{"compound": "BeZnO2", "space_group": "Pmn21", "method": "PBEsol", "bulk modulus [GPa]": 168}
{"compound": "rock-salt HfC", "space_group": "Fm-3m", "lab value": "bulk modulus = 242 GPa (B1 NaCl, 298 K)", "method": "SevenNet-0 (machine-learned potential)", "bulk modulus [GPa]": 257}